Computed values

At the WC level, tetragonal CdCu₂S₄Si (100) [I-42m, tetragonal] (13.5 Å thin film) (remark: doubtful: it includes the strain energy of another functional's geometry) shows a γ_surf of 0.87 J/m^2.